Simulation summary

## polar orthorhombic (Pca21) HfO2 with Ho on 12.5% of the cation sites and compensating vacancies on 3.12% of the O sites, stress-free, one quasi-random Hf28Ho4O62 cell
r2SCAN+rVV10 results
average Bader charge per Ho atom: 2.21 e
average Bader charge per Hf atom: 2.72 e
average Bader charge per O atom: -1.37 e

## monoclinic (P21/c) Hf0.5Zr0.5O2 with Ho on 18.8% of the cation sites and compensating vacancies on 4.69% of the O sites, stress-free, one quasi-random Hf13Zr13Ho6O61 cell
r2SCAN+rVV10 results
average Bader charge per Ho atom: 2.20 e
average Bader charge per Hf atom: 2.72 e
average Bader charge per Zr atom: 2.66 e
average Bader charge per O atom: -1.36 e

## tetragonal (P42/nmc) phase of ZrO<sub>2</sub> doped with Ho on 18.8% of cation sites, with 4.69% of the O sites vacant for charge compensation, σ = 0, single SQS configuration, Zr<sub>26</sub>Ho<sub>6</sub>O<sub>61</sub>
r2SCAN+rVV10 results
remark: nearer to cubic than to tetragonal
average Bader charge per Ho atom: 2.22 e
average Bader charge per Zr atom: 2.69 e
average Bader charge per O atom: -1.36 e